DFT results

With DFT (PBEsol), we obtain for an intermetallic V4Mo5(110) slab (I4/mmm) (6.5 Å thin film) a density of electronic states g(E) within roughly 0.2 eV on either side of the Fermi level of 1.173 states/eV per atom.
With r2SCAN meta-GGA, we obtain for the (101) surface plane of yttrium scandium tin oxide Y2Sc4Sn3O2 (I4/mmm) (12.8 Å thin film) a density of electronic states g(E) within roughly 0.2 eV on either side of the Fermi level of 0.570 states/eV per atom.
Calculations on the (11-20) surface of Ti3TaIn2C2 (P3m1) (7.8 Å film) with r2SCAN meta-GGA yield a density of electronic states g(E) within roughly 0.2 eV on either side of the Fermi level of 0.637 states/eV per atom.
Calculations on intermetallic TiIrPt (P63/mmc) with r2SCAN+D3(BJ)-ATM+SOC yield a density of electronic states g(E) within roughly 0.2 eV on either side of the Fermi level of 0.601 states/eV per atom.
Calculations on the (010) surface of Ca2AgGaN (P21/m) (7.2 Å film) with HSE06 hybrid DFT yield a density of electronic states g(E) within roughly 0.2 eV on either side of the Fermi level of 0.282 states/eV per atom.
With TASK, we obtain for the (001) surface plane of scandium titanium niobium germanide Sc2TiNbGe2 (P-4m2) (14.6 Å thin film) a density of electronic states g(E) within roughly 0.2 eV on either side of the Fermi level of 0.510 states/eV per atom.
With r2SCAN+D3(BJ), we obtain for Y2SiSe (R-3m) a density of electronic states g(E) within roughly 0.2 eV on either side of the Fermi level of 0.177 states/eV per atom and an average electron speed at the Fermi level of 5.156 10⁵ m/s.
With DFT-LDA, we obtain for an intermetallic Rh2PdZn3(101) slab (P4/mmm) (11.3 Å thin film) a density of electronic states g(E) within roughly 0.2 eV on either side of the Fermi level of 0.558 states/eV per atom.
With r2SCAN+D3(BJ), we obtain for a Hf2Ta2CN3(11-20) slab (P-3m1) (7.7 Å thin film) a density of electronic states g(E) within roughly 0.2 eV on either side of the Fermi level of 0.454 states/eV per atom.
Calculations on intermetallic Hf5TaFe4 (P4/mmm) with r2SCAN meta-GGA yield a density of electronic states g(E) within roughly 0.2 eV on either side of the Fermi level of 0.421 states/eV per atom, a Hill shear modulus of 91.99 GPa, a Hill Young's modulus EH of 234.2 GPa, an elastic constant C11 of 340.6 GPa, an elastic constant C12 of 81.61 GPa and an elastic constant C13 of 106.8 GPa.
Calculations on an intermetallic Mg3RhAg2(101) slab (P4/mmm) (9.1 Å thin film) with rVV10 yield a density of electronic states g(E) within roughly 0.2 eV on either side of the Fermi level of 0.366 states/eV per atom.
Calculations on an intermetallic Ni4InSn6(001) slab (I-42m) (14.1 Å thin film) with DFT (PBEsol) yield a density of electronic states g(E) within roughly 0.2 eV on either side of the Fermi level of 0.476 states/eV per atom.